DFT results

With PBEsol on r2SCAN+rVV10 geometries, we obtain for a free-standing β-Ga$_{2}$O$_{3}$ (001) slab (C2/m phase) with 6 cation layers (indexed on a 12.2 × 3.0 × 5.8 Å cell, at +2% biaxial strain, bare) (remark: not checked against measurements) a γ$_{surf}$ (mean of both faces, relative to the equally strained crystal) of 1.32 J/m^2, an energy relative to the bulk β (C2/m) phase without strain of 282.0 meV per cation, an energy of the equally strained crystal that it was cut from relative to the bulk β (C2/m) phase without strain of 16.3 meV per cation and a magnitude of the vacuum-level step across the film of 0.01 eV. Calculations on a free-standing (100) film of 8 cation layers cut from tetragonal (P42/nmc) Hf0.5Zr0.5O2 (indexed on a 3.6 × 3.6 × 5.2 Å cell, Hf and Zr in alternate planes, with 1 × (O replaced by 2 F) on each face per 37 Å² cell) with PBEsol on r2SCAN+rVV10 geometries (remark: not checked against measurements; it may have no barrier to the lower form; only metastable) yield a γ$_{surf}$ (mean of both faces, relative to the crystal and free HF and H2O at 0 K) of 0.28 J/m^2, an E$_{form}$ referenced to monoclinic P21/c bulk and free molecular HF and H$_{2}$O at 0 K of 188.0 meV per cation and a magnitude of the vacuum-level step across the film of 0.00 eV. Calculations on a free-standing (100) film of 6 cation layers cut from monoclinic (P21/c) ZrO2 (with 2 NH3 taken up on each face per 28 Å² cell) with r2SCAN on r2SCAN+rVV10 geometries (remark: not checked against measurements) yield a γ$_{surf}$ (mean of both faces, relative to the crystal and free NH3 at 0 K) of 0.46 J/m^2, a relative energy ΔE taking the bulk m-phase (P21/c) and isolated NH$_{3}$ at 0 K as zero of 132.4 meV per cation and an adsorption energy per NH$_{3}$ relative to the bare film (negative if favorable) of -1.099 eV. Calculations on an isolated slab with 5 metal-atom layers built from bulk P42/nmc HfO$_{2}$ in the (101) orientation (indexed on a 3.6 × 3.6 × 5.2 Å cell, with 1 H2O taken up on each face per 45 Å² cell) with r2SCAN on r2SCAN+rVV10 geometries (remark: the same calculation in r2SCAN+rVV10 missed its lab check) yield a γ$_{surf}$ (mean of both faces, relative to the crystal and free H2O at 0 K) of 0.68 J/m^2 and an adsorption energy per H$_{2}$O relative to the bare film (negative if favorable) of -1.775 eV.